Computed values

We ran r2SCAN on ordered In0.5Al0.5N (#166) (-0.8% biaxial strain in the (11-20) plane) and found that its lattice constant c is 15.17 Å, its density is 6.832 g/cm³, its mean distance to the nearest neighbour is 2.120 Å, its shortest distance from N to its first shell of neighbours is 2.067 Å, its longest distance from N to its first shell of neighbours is 2.280 Å and its strain normal to the (11-20) plane is 0.444 %.